Simulation summary

TASK on r2SCAN geometries run on InP (F-43m) at a substitutional Ti doping level of 6.1×10²⁰ cm⁻³ (In-site dopant fraction x = 3.12%), neutral-dopant supercell, cell held at the pristine r2SCAN+rVV10 lattice, point symmetry -42m at the site, spin-orbit coupling omitted (remark: not checked against measurements; another form is close in energy, and other methods may prefer it) finished: mean energy of the lowest minority-spin Ti d level in the conduction band (above the valence band edge) = 2.22 eV, bottom of the lowest minority-spin Ti d level in the conduction band (above the valence band edge) = 2.17 eV, top of the lowest minority-spin Ti d level in the conduction band (above the valence band edge) = 2.28 eV, filling of the lowest minority-spin Ti d level in the conduction band = 0.0 %, share on Ti of the lowest minority-spin Ti d level in the conduction band = 70 %